First-principles data

According to r2SCAN+D3(BJ), Se6SnTi2 (R-3, #148) has a density of 5.388 g/cm^3, an average nearest-neighbour interatomic distance of 2.576 angstrom, an a of 6.346 angstrom, a length of lattice vector c of 18.24 angstrom and an average nearest-neighbor distance around Ti (CN = 6) of 2.571 angstrom.

At the MACE-MPA-0 (machine-learned potential) level, Hg2S3TeZn2 (P3m1, #156) shows a VRH shear modulus G of 11.55 GPa, a Hill-averaged Young's modulus of 31.85 GPa, an elastic constant C11 of 55.23 GPa, an elastic constant C12 of 34.10 GPa, an elastic constant C13 of 34.69 GPa and an elastic constant C33 of 87.41 GPa.